First-principles data

Calculations on the recoil ejection of S from the surface of MoS$_2$ monolayer (kick along the outward normal to the S atom, which has 3 S-Mo bonds to the surface and is outermost, 1.40 nm² cell at 0 K, one trajectory after a recoil of 6.535 eV) with r²SCAN molecular dynamics yield a pull-back force on S at 8.77 fs of 4.18 eV/Å, a pull-back force on S at 19.62 fs of 3.99 eV/Å, a pull-back force on S at 35.22 fs of 3.00 eV/Å, a pull-back force on S at 55.25 fs of 0.55 eV/Å and a pull-back force on S at 84.97 fs of 0.27 eV/Å.